Calculated properties

Task: estimate the ωB97X-D3(BJ) result for the reaction of SiH<sub>2</sub>I<sub>2</sub> with HCOOH to form SiH<sub>2</sub>IOCHO and HI in the gas phase.
Answer: S(products) − S(reactants) at 298 K and 1 bar -12.0 J/(mol K) and reaction zero-point energy change ΔE<sub>ZPE</sub> -11.9 kJ mol⁻¹

Task: estimate the ωB97X-D3(BJ) result for gas-phase CH<sub>4</sub> activation by RhCl(CO) through oxidative addition to yield RhH(CH<sub>3</sub>)Cl(CO).
Answer: S(products) − S(reactants) at 298 K and 1 bar -127.2 J/(mol K) and reaction zero-point energy change ΔE<sub>ZPE</sub> 3.1 kJ mol⁻¹

Task: estimate the ωB97X-D3(BJ) result for gas-phase ligand exchange between In(CH3)3 and AlCl3 to form In(CH3)2Cl and Al(CH3)Cl2.
Answer: S(products) − S(reactants) at 298 K and 1 bar 7.2 J/(mol K) and reaction zero-point energy change ΔE<sub>ZPE</sub> 2.2 kJ mol⁻¹

Task: estimate the ωB97X-D3(BJ) result for the reaction of TiCl<sub>4</sub> with Si<sub>2</sub>Cl<sub>6</sub> to form Ti(SiCl<sub>3</sub>)Cl<sub>3</sub> and SiCl<sub>4</sub> in the gas phase.
Answer: S(products) − S(reactants) at 298 K and 1 bar 5.1 J/(mol K) and reaction zero-point energy change ΔE<sub>ZPE</sub> -0.6 kJ mol⁻¹

Q: What does ωB97X-D3(BJ) give for the gas-phase reaction Si(CH3)2(N(CH3)2)2 + SiH(OSiH3)3 → SiH(CH3)2(N(CH3)2) + Si(OSiH3)3(N(CH3)2) (second reactant: a molecular model of a hydride; surface modeled: silica)?
A: The S(products) − S(reactants) at 298 K and 1 bar is 23.3 J/(mol K) and the reaction zero-point energy change ΔE<sub>ZPE</sub> is -1.4 kJ mol⁻¹.

Q: What does ωB97X-D3(BJ) give for the gas-phase ligand exchange Cu(Me-amd) + BH3 → CuH + BH2N(C(CH3)(NCH3))(CH3) (Me-amd: N,N'-dimethylacetamidinate)?
A: The S(products) − S(reactants) at 298 K and 1 bar is -0.1 J/(mol K) and the reaction zero-point energy change ΔE<sub>ZPE</sub> is 4.1 kJ mol⁻¹.

Task: estimate the ωB97X-D3(BJ) result for the reaction of BBr<sub>3</sub> with N<sub>2</sub>H<sub>4</sub> to form BBr<sub>2</sub>NHNH<sub>2</sub> and HBr in the gas phase.
Answer: S(products) − S(reactants) at 298 K and 1 bar -7.9 J/(mol K) and reaction zero-point energy change ΔE<sub>ZPE</sub> -7.9 kJ mol⁻¹

Q: What does ωB97X-D3(BJ) give for the gas-phase abstraction Ir(EtCp)(cod) + CH3 → Ir(cyclo[CH2CH2CHCHCH2CHCHCH])(EtCp) + CH4 (cod: 1,5-cyclooctadiene)?
A: The S(products) − S(reactants) at 298 K and 1 bar is 0.9 J/(mol K) and the reaction zero-point energy change ΔE<sub>ZPE</sub> is 1.6 kJ mol⁻¹.

Task: estimate the ωB97X-D3(BJ) result for the gas-phase silylation SiH3N(CH3)2 + SiHCl3 → SiH3SiCl3 + HN(CH3)2.
Answer: S(products) − S(reactants) at 298 K and 1 bar 2.7 J/(mol K) and reaction zero-point energy change ΔE<sub>ZPE</sub> 4.4 kJ mol⁻¹

Q: What does ωB97X-D3(BJ) give for the gas-phase formation of Sn(CH<sub>3</sub>)Cl and Al(CH<sub>3</sub>)<sub>2</sub>Cl from SnCl<sub>2</sub> and Al(CH<sub>3</sub>)<sub>3</sub> via ligand exchange?
A: The S(products) − S(reactants) at 298 K and 1 bar is 10.1 J/(mol K) and the reaction zero-point energy change ΔE<sub>ZPE</sub> is 1.8 kJ mol⁻¹.

Q: What does ωB97X-D3(BJ) give for gas-phase NH<sub>3</sub> activation by Ni(PF<sub>3</sub>)<sub>3</sub> through oxidative addition to yield NiH(NH<sub>2</sub>)(PF<sub>3</sub>)<sub>3</sub> (remark: a species has a lower, rearranged form; a species is a high-lying triplet, not what would really form)?
A: The S(products) − S(reactants) at 298 K and 1 bar is -123.0 J/(mol K) and the reaction zero-point energy change ΔE<sub>ZPE</sub> is -9.5 kJ mol⁻¹.

Task: estimate the ωB97X-D3(BJ) result for the gas-phase abstraction Pt(CH3)2(cod) + H → Pt(cyclo[CH2CH2CHCHCH2CHCHCH])(CH3)2 + H2 (cod: 1,5-cyclooctadiene).
Answer: S(products) − S(reactants) at 298 K and 1 bar 31.9 J/(mol K) and reaction zero-point energy change ΔE<sub>ZPE</sub> -10.8 kJ mol⁻¹